Cu₂Zn₀.₆₆₇Mg₀.₃₃₃SiSe₄ in Pmn2₁, orthorhombic, random substitutional alloy by HSE06 => calculated Eg (with SOC) 1.76 eV, calculated bowing constant of the band gap 0.18 eV
Ir1 Se4 Ti1 in C2/m, monoclinic by r2SCAN+rVV10 => calculated Eg (with SOC) 0.00 eV
In₀.₈₆₇Y₀.₁₃₃N in P6₃mc, hexagonal, random substitutional alloy by HSE06 => calculated Eg (with SOC) 1.17 eV
La₀.₂₅Y₀.₇₅VO₄ in I4₁/amd, tetragonal, random substitutional alloy by HSE06 => calculated Eg (with SOC) 4.50 eV, calculated bowing constant of the band gap 0.11 eV
Ca₀.₇₅₄Sr₀.₂₄₆O in Fm3̄m, cubic, random substitutional alloy by HSE06 => calculated Eg (with SOC) 5.13 eV, calculated lowest direct bandgap 5.43 eV, calculated bowing constant of the band gap 0.25 eV
NiCoMnTe3 in P21/m by r2SCAN+rVV10 => calculated Eg (with SOC) 0.00 eV
SnSe₀.₃₇₅Te₀.₆₂₅ in Pnma, orthorhombic, random substitutional alloy by HSE06 => calculated Eg (with SOC) 0.75 eV, calculated lowest direct bandgap 1.18 eV
InP₀.₆₂₂As₀.₃₇₈ in F4̄3m, cubic, random substitutional alloy by HSE06 => calculated Eg (with SOC) 0.96 eV, calculated bowing constant of the band gap 0.10 eV